DFT results

A Niᵢ center in diamond (carbon) (defect charge +1, spin magnetic moment 1 μB) was studied in r2SCAN (remark: rough, as its electronic state depends on the k-points; rough, as an atom is too loosely held to be harmonic), where its on-site force constant of Ni along the softest direction equals 18.7 eV/Å², its intermediate principal on-site spring constant k_mid of nickel equals 36.6 eV/Å² and its on-site IFC of Ni (stiffest axis) equals 59.3 eV/Å².